Relaxed structures from a DFT study of an N vacancy near the interface of SiO2 on GaN(1-100)

They can include metastable forms and reference structures, such as a clean host or a free molecule. Learned potentials proposed many of the starting structures, and made any amorphous part.

A reaction's end (Ga80H6N79O70Si35, charge +1), relaxed in r2SCAN:
270
Lattice="12.7344 0 0 0 10.3688 0 -0.7418 0.9081 25.2844" pbc="T T T"
N 10.902 4.71 0.415
Ga 10.915 2.736 0.587
N 4.582 4.842 0.633
Ga 10.944 7.942 0.642
Ga 1.401 8.048 0.605
N 10.863 9.896 0.639
N 1.473 10.037 0.598
Ga 1.415 2.8 0.68
N 7.723 4.623 0.705
N 1.406 4.753 0.668
Ga 7.748 8.023 0.688
Ga 4.603 2.886 0.798
Ga 4.558 8.063 0.795
N 4.631 10.017 0.824
Ga 7.742 2.707 0.938
N 7.708 9.99 0.901
Ga 12.53 0.244 1.487
Ga 9.351 5.371 1.543
Ga 12.491 5.43 1.464
N 12.521 2.194 1.572
Ga 2.977 5.485 1.591
N 9.353 7.318 1.623
N 12.557 7.381 1.589
Ga 9.358 0.217 1.714
Ga 2.995 0.286 1.686
N 2.991 2.237 1.683
N 9.415 2.162 1.722
Ga 6.179 5.433 1.65
N 2.929 7.426 1.674
N 6.168 7.376 1.682
Ga 6.158 0.272 1.83
N 6.123 2.211 1.831
Ga 12.522 2.829 3.408
N 2.983 4.816 3.438
N 9.364 4.781 3.423
N 12.519 4.792 3.351
Ga 12.543 8.014 3.418
N 12.539 9.978 3.373
Ga 9.383 2.828 3.513
Ga 2.978 2.86 3.498
N 6.167 4.808 3.495
Ga 2.953 8.032 3.497
Ga 6.17 8.007 3.514
Ga 9.362 7.978 3.456
N 9.363 9.935 3.522
N 2.977 9.989 3.5
Ga 6.161 2.858 3.601
N 6.16 9.955 3.609
Ga 1.364 5.437 4.333
Ga 10.962 5.426 4.342
Ga 7.782 0.235 4.445
Ga 10.973 0.23 4.371
Ga 1.363 0.257 4.363
Ga 4.552 0.255 4.45
N 1.368 2.213 4.381
N 7.787 2.194 4.447
N 10.973 2.187 4.41
Ga 7.783 5.43 4.383
Ga 4.562 5.451 4.391
N 1.367 7.387 4.415
N 4.552 7.395 4.424
N 7.774 7.374 4.419
N 10.968 7.375 4.387
N 4.548 2.209 4.459
Ga 1.375 2.845 6.211
Ga 10.948 2.836 6.228
N 1.382 4.801 6.201
N 4.581 4.803 6.237
N 7.78 4.793 6.232
N 10.96 4.793 6.212
Ga 1.384 8.028 6.243
Ga 7.771 8.019 6.248
Ga 10.964 8.017 6.22
N 1.38 9.984 6.216
N 10.962 9.971 6.222
Ga 4.567 2.849 6.268
Ga 7.779 2.839 6.264
Ga 4.564 8.029 6.257
N 4.559 9.978 6.275
N 7.771 9.969 6.276
Ga -0.196 5.436 7.145
Ga 2.981 5.442 7.115
Ga 6.186 5.44 7.141
Ga 9.374 5.43 7.145
Ga -0.198 10.62 7.145
N -0.207 2.208 7.155
N 2.961 2.208 7.151
N 6.175 2.205 7.168
N 9.367 2.199 7.186
N -0.19 7.384 7.197
N 2.97 7.393 7.204
N 6.161 7.389 7.171
N 9.377 7.381 7.155
Ga 2.962 10.623 7.151
Ga 6.165 10.617 7.157
Ga 9.374 10.612 7.152
Ga -0.22 2.836 8.973
Ga 2.972 2.835 8.969
Ga 9.347 2.838 9.017
Ga 6.181 2.855 8.987
N -0.162 4.804 9.042
N 3 4.798 8.973
N 6.197 4.808 8.988
N 9.383 4.788 8.993
Ga -0.194 8.041 9.028
Ga 6.161 8.031 9.003
Ga 9.377 8.023 8.978
Ga 2.99 8.054 9.042
N -0.204 9.979 8.984
N 2.981 9.989 8.99
N 6.159 9.979 8.989
N 9.361 9.978 8.993
N 1.367 2.156 9.838
Ga 1.451 5.55 9.807
N 4.578 2.21 9.871
N 10.94 2.201 9.945
Ga 7.797 5.418 9.922
Ga 4.605 5.461 9.88
N 7.779 7.371 9.867
N 10.963 7.359 9.941
Ga 1.39 10.55 9.923
Ga 4.573 10.621 9.905
Ga 7.75 10.636 9.88
Ga 10.951 10.607 9.907
N 7.746 2.223 9.965
Ga 10.947 5.413 9.954
N 4.565 7.411 10.003
N 1.391 7.461 10.043
H 2.109 5.608 11.427
Ga 1.255 2.708 11.629
Ga 7.799 8.06 11.646
Ga 4.551 2.86 11.667
N 4.66 4.811 11.693
N 10.95 9.916 11.719
N 4.555 10.019 11.737
N 7.729 10.002 11.688
Ga 7.701 2.841 11.825
Ga 10.902 2.819 11.78
H 0.716 4.296 11.755
N 7.812 4.779 11.779
N 10.861 4.772 11.805
Ga 10.965 7.974 11.758
N 1.407 9.926 11.77
Ga 4.633 8.099 11.854
Ga 1.448 8.001 12.009
N 2.898 2.272 12.475
N -0.241 2.045 12.647
Ga 6.229 5.425 12.65
Ga 3.203 5.593 12.64
N 6.286 7.374 12.628
Ga 9.338 10.573 12.605
N 9.313 2.136 12.662
N 9.34 7.416 12.653
Ga -0.215 10.47 12.701
Ga 2.974 10.637 12.733
Ga 6.153 10.594 12.698
N 6.065 2.188 12.771
Ga 9.313 5.439 12.822
Ga -0.379 5.299 12.879
N -0.191 7.225 12.898
N 3.183 7.471 13.155
H 9.357 2.412 13.646
O 2.428 4.551 13.857
Si 2.756 2.993 14.068
O 6.072 4.502 14.202
O 6.135 9.576 14.212
O 9.242 9.765 14.206
H 2.964 10.389 14.229
Si -0.047 2.659 14.275
O -0.359 4.233 14.313
Si 6.419 8.004 14.281
Si 9.266 8.17 14.266
O -0.148 9.517 14.256
Si 5.721 2.953 14.356
Si 12.204 7.992 14.526
O 9.465 5.029 14.588
O 1.467 2.318 14.768
O 4.16 2.717 14.773
Si 3.687 7.518 14.94
O 7.873 7.616 14.906
O 10.652 7.697 14.929
O 5.265 7.126 14.988
O 11.62 1.78 15.092
O 6.474 2.179 15.524
O 3.686 8.942 15.731
O 2.944 6.404 15.849
O 0.21 7.283 15.756
Si 9.348 4.674 16.16
O 7.874 4.111 16.472
Si 11.326 2.217 16.624
O 10.354 3.473 16.557
Si 7.224 2.701 16.858
O 8.219 1.471 17.102
O 0 2.66 17.263
O 9.617 5.826 17.255
Si 3.905 9.161 17.345
Si 0.134 7.521 17.381
O 10.727 0.973 17.451
Si 2.837 6.372 17.493
O 0.436 9.104 17.544
O 2.801 10.285 17.72
O 1.287 6.526 17.931
O 3.652 7.684 17.985
O 5.305 9.618 18.034
Si 9.294 1.069 18.207
O 6.351 2.973 18.168
O 3.457 5.047 18.171
O 11.507 7.231 18.173
Si 1.422 9.944 18.503
Si 10.126 6.514 18.625
Si 0.418 2.459 18.814
O 8.917 10.041 18.837
O 0.756 0.908 19.076
O 1.665 3.391 19.082
O 8.961 7.517 19.111
O 9.379 2.257 19.308
O 4.171 2.766 19.426
Si 3.113 3.973 19.355
Si 5.757 2.526 19.594
Si 5.633 9.814 19.642
O 1.805 8.946 19.689
O 11.937 2.923 19.752
O 6.07 0.979 19.887
O 10.43 5.588 19.939
Si 8.53 8.871 19.862
O 6.916 8.91 20.094
Si 10.571 2.384 20.411
O 4.288 9.539 20.526
O 6.39 3.369 20.827
O 3.1 4.642 20.817
Si 2.899 8.741 20.845
O 10.853 0.888 20.922
O 3.3 7.199 20.911
O 8.154 5.32 21.158
O 5.463 5.782 21.221
O 9.419 9.063 21.22
Si 9.756 5.066 21.329
O 10.078 3.481 21.482
Si 3.865 5.851 21.531
Si 6.687 4.771 21.568
O 12.056 8.984 21.771
Si 10.704 9.898 21.784
O 2.058 9.134 22.155
O 10.343 5.753 22.709
Si 0.576 9.286 22.792
O 3.483 5.778 23.115
O 0.319 10.877 23.112
O 6.706 4.69 23.191
O 10.535 10.43 23.296
O 2.639 0.892 23.84
O 8.222 11.049 23.82
O 5.438 11.078 23.885
O 8.277 6.627 23.951
Si 9.883 6.472 24.098
O 5.631 6.834 24.134
O 0.54 8.428 24.159
Si 9.756 1.042 24.276
Si 1.105 1.292 24.254
Si 6.906 5.875 24.26
O 10.104 2.607 24.36
O 0.798 2.856 24.363
Si 4.04 6.624 24.364
O 10.455 7.93 24.363
Si 6.871 1.176 24.54
Si 4.04 1.308 24.495
O 4.085 2.904 24.541
O 3.468 8.102 24.517
H 7.053 8.737 24.465
O 6.966 2.748 24.662
H 0.696 6.001 24.986

A reaction's end (Ga80H6N79O70Si35, charge +1), relaxed in r2SCAN:
270
Lattice="12.7344 0 0 0 10.3688 0 -0.7418 0.9081 25.2844" pbc="T T T"
N 10.89 4.711 0.411
Ga 10.9 2.737 0.587
N 4.567 4.84 0.632
Ga 10.929 7.942 0.644
Ga 1.388 8.045 0.607
N 10.849 9.896 0.639
N 1.461 10.035 0.599
Ga 1.4 2.798 0.682
N 7.706 4.618 0.703
N 1.393 4.75 0.669
Ga 7.731 8.019 0.687
Ga 4.588 2.884 0.799
Ga 4.544 8.062 0.8
N 4.619 10.015 0.825
Ga 7.726 2.703 0.936
N 7.694 9.987 0.899
Ga 12.517 0.241 1.486
Ga 9.333 5.367 1.538
Ga 12.477 5.427 1.463
N 12.506 2.19 1.57
Ga 2.963 5.481 1.595
N 9.337 7.315 1.619
N 12.543 7.378 1.587
Ga 9.343 0.214 1.713
Ga 2.983 0.282 1.687
N 2.977 2.233 1.684
N 9.399 2.159 1.72
Ga 6.16 5.428 1.655
N 2.916 7.422 1.676
N 6.154 7.37 1.684
Ga 6.145 0.268 1.831
N 6.107 2.207 1.832
N 12.499 4.785 3.348
Ga 12.504 2.823 3.406
N 2.963 4.809 3.44
N 9.336 4.774 3.416
Ga 12.525 8.006 3.417
N 12.523 9.97 3.371
Ga 9.363 2.822 3.511
Ga 2.961 2.854 3.499
N 6.135 4.801 3.502
Ga 2.936 8.024 3.499
Ga 6.15 7.999 3.516
Ga 9.342 7.971 3.453
N 9.343 9.928 3.518
N 2.962 9.981 3.499
Ga 6.14 2.852 3.603
N 6.142 9.947 3.607
Ga 1.345 5.427 4.335
Ga 10.937 5.417 4.332
Ga 1.347 0.247 4.36
Ga 7.763 0.226 4.443
Ga 10.955 0.221 4.364
N 1.35 2.203 4.378
N 7.766 2.185 4.446
N 10.953 2.177 4.403
Ga 4.531 5.441 4.412
Ga 7.755 5.421 4.382
N 1.349 7.378 4.413
N 4.533 7.385 4.429
N 7.755 7.365 4.417
N 10.948 7.366 4.38
Ga 4.536 0.247 4.451
N 4.529 2.202 4.464
Ga 1.354 2.832 6.208
Ga 10.927 2.826 6.22
N 1.355 4.785 6.196
N 7.738 4.782 6.23
N 10.923 4.78 6.191
Ga 1.366 8.014 6.242
Ga 7.748 8.007 6.246
Ga 10.943 8.003 6.213
N 1.366 9.971 6.213
N 10.939 9.956 6.212
Ga 4.543 2.844 6.273
Ga 7.753 2.828 6.262
N 4.53 4.796 6.269
Ga 4.539 8.014 6.262
N 4.542 9.965 6.273
N 7.749 9.957 6.273
N 12.507 2.186 7.145
Ga 9.339 5.417 7.128
Ga 12.506 5.415 7.129
N 9.355 7.368 7.147
Ga 2.948 10.611 7.148
Ga 9.354 10.599 7.142
Ga 12.515 10.602 7.129
N 2.941 2.2 7.158
N 6.151 2.194 7.174
N 9.344 2.184 7.175
Ga 2.915 5.426 7.174
Ga 6.148 5.425 7.153
N -0.209 7.365 7.186
N 2.946 7.375 7.205
N 6.141 7.375 7.174
Ga 6.145 10.605 7.157
Ga -0.247 2.826 8.961
Ga 2.943 2.85 8.968
Ga 6.157 2.841 8.993
Ga 9.325 2.824 9.002
N -0.249 4.779 8.979
N 6.142 4.793 9.009
N 9.32 4.771 8.97
Ga -0.214 7.999 9.018
Ga 2.969 8.004 9.043
Ga 6.147 8.014 9.002
Ga 9.36 8.011 8.969
N -0.233 9.937 8.962
N 2.982 9.947 8.979
N 6.142 9.965 8.991
N 9.344 9.965 8.983
N 2.871 4.814 9.055
N 1.35 2.088 9.792
N 4.55 2.193 9.884
N 10.92 2.184 9.922
Ga 4.529 5.441 9.884
Ga 7.761 5.404 9.923
Ga 10.888 5.398 9.912
N 7.763 7.356 9.868
N 10.939 7.351 9.933
Ga 1.371 10.472 9.857
Ga 4.553 10.596 9.907
Ga 7.738 10.621 9.872
Ga 10.935 10.597 9.893
N 7.729 2.208 9.963
Ga 1.231 5.496 10.039
N 4.554 7.385 10.001
N 1.393 7.447 10.067
H 2.613 3.83 11.244
H 1.996 4.253 11.462
Ga 1.401 2.27 11.622
Ga 7.814 8.04 11.647
Ga 4.581 2.813 11.686
Ga 10.933 2.853 11.738
N 4.635 4.801 11.71
N 10.949 9.931 11.708
N 4.58 9.964 11.739
N 7.741 9.986 11.681
Ga 7.736 2.829 11.819
N 7.846 4.766 11.793
N 10.907 4.786 11.753
Ga 10.966 7.984 11.752
Ga 4.655 8.052 11.838
N 1.401 9.966 11.76
Ga 1.391 8.021 11.98
Ga -0.082 5.373 12.491
N -0.194 2.086 12.595
N 3.005 2.083 12.569
N 9.356 2.142 12.643
Ga 6.275 5.396 12.649
N 6.299 7.344 12.637
Ga 9.346 10.58 12.595
N 9.35 7.413 12.655
Ga -0.242 10.472 12.725
Ga 6.179 10.569 12.687
N 6.098 2.168 12.77
Ga 9.412 5.434 12.82
Ga 3.028 10.488 12.785
Ga 3.406 5.573 12.914
N -0.22 7.334 12.879
N 3.201 7.444 13.182
H 9.403 2.424 13.625
O 2.578 4.42 13.929
O -0.173 4.373 14.045
Si 2.819 2.845 14.131
Si -0.003 2.797 14.193
O 5.904 4.485 14.186
O 6.131 9.56 14.206
O 9.228 9.769 14.194
H 2.854 10.163 14.249
Si 6.432 7.992 14.284
Si 9.271 8.173 14.265
O -0.203 9.585 14.306
Si 5.726 2.902 14.361
Si 12.189 8.028 14.516
O 9.455 5.008 14.588
O 1.447 2.288 14.763
O 4.208 2.53 14.856
O 7.882 7.613 14.911
O 10.646 7.71 14.945
O 11.586 2.014 15.013
O 5.277 7.125 15.007
Si 3.71 7.555 14.982
O 6.595 2.194 15.478
O 0.222 7.339 15.746
O 3.738 8.974 15.764
O 2.95 6.437 15.865
Si 9.355 4.727 16.174
O 7.891 4.147 16.508
Si 11.356 2.315 16.589
O 10.394 3.581 16.646
Si 7.267 2.717 16.853
O 8.259 1.491 17.099
O 0.048 2.696 17.228
O 9.594 5.917 17.233
O 10.77 1.034 17.375
Si 0.138 7.562 17.37
Si 3.926 9.194 17.381
Si 2.837 6.406 17.514
O 0.454 9.139 17.552
O 2.819 10.32 17.732
O 1.286 6.561 17.93
O 3.655 7.716 18.006
O 6.334 2.949 18.128
O 5.324 9.647 18.063
Si 9.358 1.086 18.177
O 3.468 5.083 18.181
O 11.514 7.27 18.167
Si 1.435 9.982 18.511
Si 10.131 6.554 18.617
Si 0.433 2.498 18.79
O 9.001 10.046 18.799
O 0.767 0.95 19.068
O 1.672 3.435 19.075
O 8.968 7.541 19.133
O 9.416 2.253 19.298
O 4.172 2.783 19.407
Si 3.123 3.998 19.355
Si 5.757 2.549 19.575
O 11.946 2.963 19.717
O 1.822 8.995 19.704
Si 5.652 9.845 19.67
O 6.069 1.013 19.915
O 10.436 5.609 19.919
Si 8.567 8.915 19.853
O 6.956 8.967 20.096
Si 10.599 2.41 20.402
O 4.313 9.543 20.552
O 6.396 3.419 20.783
O 3.121 4.649 20.823
O 10.908 0.926 20.933
O 3.29 7.208 20.898
Si 2.911 8.757 20.857
O 8.162 5.349 21.149
O 5.468 5.822 21.227
O 9.442 9.116 21.213
Si 9.763 5.092 21.313
O 10.09 3.508 21.464
Si 3.869 5.872 21.532
Si 6.693 4.804 21.555
O 12.069 8.994 21.769
Si 10.732 9.931 21.785
O 2.071 9.134 22.171
O 10.342 5.775 22.7
Si 0.583 9.286 22.797
O 3.473 5.792 23.111
O 0.319 10.875 23.112
O 6.707 4.692 23.176
O 10.539 10.447 23.297
O 2.63 0.896 23.842
O 8.213 11.046 23.82
O 5.427 11.076 23.882
O 8.266 6.625 23.953
Si 9.874 6.478 24.094
O 5.621 6.828 24.133
O 0.537 8.425 24.16
Si 9.746 1.046 24.277
Si 1.096 1.294 24.258
Si 6.896 5.87 24.258
O 10.087 2.612 24.358
O 0.786 2.857 24.364
Si 4.029 6.626 24.368
O 10.441 7.937 24.361
Si 6.86 1.174 24.538
Si 4.031 1.308 24.497
O 4.078 2.904 24.542
O 3.462 8.105 24.52
H 7.033 8.735 24.464
O 6.952 2.747 24.659
H 0.685 5.999 24.988

A reaction's end (Ga80H6N79O70Si35, charge +1), relaxed in r2SCAN:
270
Lattice="12.7344 0 0 0 10.3688 0 -0.7418 0.9081 25.2844" pbc="T T T"
N 10.894 4.693 0.416
Ga 10.904 2.718 0.588
N 4.573 4.822 0.627
Ga 1.392 8.026 0.607
N 10.854 9.877 0.639
N 1.465 10.015 0.601
Ga 1.404 2.778 0.682
N 7.714 4.596 0.7
N 1.395 4.731 0.669
Ga 10.932 7.925 0.652
Ga 7.738 8.001 0.692
Ga 4.594 2.865 0.797
Ga 4.55 8.044 0.806
N 4.624 9.997 0.829
Ga 7.732 2.682 0.934
N 7.699 9.969 0.901
Ga 12.52 0.22 1.487
Ga 9.337 5.348 1.542
Ga 12.48 5.408 1.465
N 12.51 2.17 1.569
Ga 6.17 5.408 1.649
Ga 2.968 5.461 1.589
N 9.342 7.295 1.629
N 12.547 7.358 1.592
Ga 9.348 0.195 1.715
Ga 2.987 0.262 1.689
N 9.404 2.139 1.721
N 2.982 2.213 1.681
N 2.919 7.402 1.678
N 6.16 7.351 1.689
Ga 6.15 0.249 1.834
N 6.114 2.188 1.83
N 12.501 4.763 3.349
Ga 12.506 2.8 3.405
N 2.971 4.787 3.435
N 9.341 4.755 3.42
Ga 12.529 7.985 3.423
N 12.524 9.949 3.373
Ga 2.966 2.831 3.495
Ga 9.367 2.802 3.511
N 6.152 4.781 3.497
Ga 2.939 8.002 3.502
Ga 6.157 7.979 3.522
Ga 9.347 7.951 3.463
N 9.348 9.908 3.522
N 2.964 9.958 3.501
Ga 6.149 2.832 3.6
N 6.148 9.927 3.611
Ga 1.349 5.403 4.327
Ga 10.938 5.398 4.335
Ga 1.349 0.223 4.361
Ga 7.768 0.207 4.448
Ga 10.959 0.2 4.37
N 1.354 2.178 4.371
N 10.956 2.156 4.403
Ga 4.547 5.421 4.394
Ga 7.765 5.402 4.392
N 7.76 7.346 4.428
N 10.954 7.346 4.394
N 1.352 7.353 4.419
N 4.537 7.364 4.432
Ga 4.539 0.224 4.451
N 4.538 2.178 4.453
N 7.773 2.167 4.451
Ga 1.357 2.799 6.202
Ga 10.928 2.803 6.219
N 1.359 4.757 6.19
N 4.56 4.769 6.242
N 7.754 4.767 6.247
N 10.921 4.759 6.196
Ga 1.365 7.987 6.249
Ga 10.946 7.985 6.23
N 1.362 9.94 6.212
N 10.941 9.936 6.22
Ga 4.554 2.815 6.261
Ga 7.761 2.812 6.267
Ga 4.543 7.993 6.268
Ga 7.753 7.99 6.258
N 4.544 9.941 6.274
N 7.754 9.941 6.278
N 2.95 2.158 7.129
N 12.507 2.154 7.135
Ga 2.951 5.401 7.112
Ga 12.503 5.397 7.112
Ga 2.943 10.57 7.15
Ga 12.519 10.566 7.144
N 6.158 2.178 7.17
N 9.351 2.175 7.187
Ga 6.158 5.409 7.161
Ga 9.351 5.403 7.157
N -0.205 7.343 7.211
N 2.945 7.347 7.215
N 6.143 7.358 7.182
N 9.36 7.353 7.168
Ga 6.146 10.588 7.156
Ga 9.357 10.586 7.151
Ga -0.242 2.787 8.946
Ga 2.96 2.783 8.939
Ga 6.159 2.829 8.991
Ga 9.335 2.823 9.017
N 2.961 4.749 8.965
N -0.247 4.752 8.968
N 6.154 4.784 9.022
N 9.352 4.774 9.019
Ga 6.139 8.007 9.01
Ga 9.36 8.007 8.988
N -0.227 9.905 8.983
N 2.96 9.91 8.986
N 6.139 9.956 8.987
N 9.345 9.961 8.992
Ga -0.201 7.964 9.06
Ga 2.958 7.972 9.068
N 1.358 2.056 9.768
Ga 1.36 5.381 9.794
N 4.555 2.179 9.871
N 10.93 2.193 9.946
Ga 4.542 5.437 9.898
Ga 7.763 5.408 9.941
N 7.758 7.358 9.88
Ga 1.369 10.487 9.897
Ga 4.545 10.582 9.9
Ga 7.73 10.621 9.87
Ga 10.936 10.596 9.902
N 7.735 2.21 9.957
Ga 10.93 5.407 9.96
N 4.549 7.38 10.008
N 10.938 7.353 9.975
N 1.389 7.293 10.134
H 1.244 4.269 11.149
Ga 1.347 2.656 11.54
Ga 4.527 2.861 11.662
N 4.482 4.835 11.725
Ga 7.767 8.046 11.66
N 4.534 9.979 11.726
N 7.714 9.992 11.674
N 10.93 9.967 11.726
Ga 7.706 2.842 11.811
Ga 10.941 2.862 11.774
N 7.784 4.787 11.817
N 10.968 4.823 11.838
Ga 10.923 8.032 11.782
N 1.373 9.904 11.754
Ga 4.596 8.057 11.862
Ga 1.405 7.984 12.065
H 1.42 5.674 12.407
N 2.918 2.224 12.491
N -0.174 2.136 12.599
N 9.336 2.177 12.642
N 6.251 7.345 12.64
Ga 9.311 10.611 12.59
N 6.075 2.17 12.716
Ga 6.141 5.396 12.666
N 9.311 7.44 12.683
Ga -0.219 10.529 12.687
Ga 2.958 10.586 12.713
Ga 6.133 10.574 12.665
Ga 9.332 5.463 12.832
Ga 3.067 5.564 12.86
Ga -0.326 5.511 12.957
N -0.305 7.427 12.976
N 3.155 7.495 13.189
H 9.367 2.443 13.63
Si 2.857 2.832 14.144
Si 0.038 2.731 14.238
O 2.789 4.419 14.177
O 5.928 4.433 14.192
O 6.095 9.567 14.186
O 9.137 9.817 14.189
H 2.872 10.306 14.198
Si 5.734 2.851 14.329
O -0.106 4.327 14.268
Si 6.378 7.998 14.285
Si 9.204 8.225 14.285
O -0.241 9.712 14.318
O 9.588 5.066 14.595
Si 12.118 8.183 14.586
O 1.492 2.23 14.766
O 4.246 2.345 14.783
O 7.829 7.627 14.922
O 11.608 1.963 15.038
O 5.224 7.134 15.01
Si 3.663 7.599 14.958
O 10.582 7.836 15.007
O 6.639 2.165 15.437
O 3.722 9.029 15.736
O 0.154 7.451 15.788
O 2.85 6.536 15.857
Si 9.413 4.732 16.172
O 7.942 4.137 16.424
Si 11.389 2.302 16.609
O 10.443 3.582 16.649
Si 7.307 2.716 16.8
O 8.304 1.499 17.074
O 0.089 2.679 17.234
O 9.617 5.905 17.256
O 10.801 1.038 17.418
Si 0.096 7.647 17.418
Si 3.909 9.242 17.351
Si 2.787 6.476 17.499
O 0.409 9.223 17.605
O 2.803 10.365 17.72
O 1.244 6.636 17.953
O 3.631 7.77 17.988
O 5.308 9.685 18.045
O 6.385 2.976 18.079
O 3.425 5.146 18.145
Si 9.367 1.08 18.179
O 11.47 7.345 18.208
Si 1.442 10.036 18.537
Si 10.116 6.57 18.642
Si 0.447 2.535 18.809
O 9.003 10.027 18.767
O 0.818 1.007 19.138
O 1.652 3.512 19.108
O 8.921 7.523 19.151
O 9.397 2.232 19.318
O 4.177 2.834 19.295
Si 3.127 4.05 19.316
Si 5.758 2.592 19.511
Si 5.639 9.885 19.65
O 11.923 2.985 19.693
O 1.831 9.025 19.707
Si 8.552 8.923 19.843
O 6.05 1.058 19.879
O 10.448 5.625 19.937
O 6.944 9.012 20.086
Si 10.598 2.406 20.401
O 4.313 9.579 20.552
O 6.371 3.467 20.73
O 3.193 4.665 20.797
O 10.935 0.928 20.93
O 3.308 7.228 20.881
Si 2.921 8.777 20.855
O 8.179 5.348 21.16
O 5.505 5.881 21.237
O 9.442 9.13 21.194
Si 9.777 5.089 21.324
O 10.097 3.503 21.468
Si 6.699 4.821 21.542
Si 3.902 5.901 21.519
O 12.07 8.983 21.765
Si 10.739 9.929 21.773
O 2.075 9.121 22.176
O 10.362 5.762 22.712
Si 0.585 9.27 22.797
O 3.487 5.801 23.094
O 0.32 10.858 23.116
O 6.702 4.676 23.164
O 10.541 10.436 23.289
O 2.634 0.876 23.846
O 8.216 11.025 23.822
O 8.274 6.599 23.949
O 5.431 11.055 23.886
Si 9.881 6.462 24.101
O 5.631 6.815 24.142
O 0.537 8.406 24.16
Si 9.749 1.028 24.276
Si 1.1 1.275 24.26
Si 6.901 5.847 24.253
O 10.088 2.594 24.359
O 0.789 2.838 24.365
Si 4.038 6.616 24.364
O 10.441 7.923 24.369
Si 6.864 1.155 24.539
Si 4.035 1.288 24.499
O 4.083 2.883 24.541
O 3.471 8.094 24.524
H 7.048 8.713 24.47
O 6.957 2.729 24.655
H 0.684 5.978 24.987
